Computed values

When interstitial Li in Pd2Si (P-62m) is calculated with r²SCAN, the Bader charge on Li is 0.84 e, the atomic magnetic moment of lithium is 0 Bohr magnetons, the relaxation volume ΔV_rel is 12.9 Å³, the nearest Li–Pd separation is 2.43 Å and the nearest Li–Si separation is 2.56 Å.